DFT results

| Formula | Space group | Theory | 400–700 nm absorption cross section per volume of a sphere in water in the small-particle limit [μm²/μm³] | 700–1350 nm absorption cross section per volume of a sphere in water in the small-particle limit [μm²/μm³] |
|---|---|---|---|---|
| Ca6As2ON | P4/mmm, No. 123 | DFT-r2SCAN | 3.1 | 19 |